Simulation summary

With r2SCAN+rVV10, we obtain for a (001) slab of Rb$_7$O$_3$ [P2/m, monoclinic] an electron work function of 1.85 eV. With r2SCAN, we obtain for a (131) slab of YCu$_4$Ga [Cmmm, orthorhombic] an electron work function of 4.00 eV. With r2SCAN+rVV10, we obtain for a (0001) slab of HfNi$_3$ [R-3m, rhombohedral] (no spin) an electron work function of 4.68 eV. With r2SCAN, we obtain for a (112) slab of Cu$_5$Al$_6$ [Immm, orthorhombic] an electron work function of 4.49 eV. With r2SCAN, we obtain for a (11-21) slab of CaRh$_3$B$_2$ [P6/mmm, hexagonal] an electron work function of 3.65 eV. Calculations on a (312) slab of Ta$_6$ReAu [Pm-3, cubic] with r2SCAN+rVV10 yield an electron work function of 4.15 eV. With r2SCAN, we obtain for a (40-1) slab of LiTi$_2$S$_4$ [C2/m, monoclinic] an electron work function of 5.26 eV. With r2SCAN+rVV10, we obtain for a (120) slab of Zr$_3$PtC [Pnma, orthorhombic] an electron work function of 3.42 eV.